Crystal & Space group & Functional & Lowest optical phonon frequency at Γ (imaginary shown as negative) [cm⁻¹] & Direction-averaged lattice contribution to the thermal conductivity at 300 K [W/(m K)] & Average lattice thermal conductivity of the isotopically pure crystal at 300 K [W/(m K)] \\
\hline
TiSiO4 & Cmmm & PET-OMAD-S+D3(BJ) (machine-learned potential) & 127.8 & 30.31 & 30.63 \\